* palladium sulfide Pd₃S₂ (space group R32, no. 155), (0001) surface plane, 10.3 Å slab: DFT (PBEsol) DOS within ~0.2 eV of EF 0.567 states/eV per atom
* ScTiPd2 (space group P4/mmm), neutral Pd vacancy, 32-atom cell: DFT (PBEsol) DOS within ~0.4 eV of EF 1.163 states/eV per atom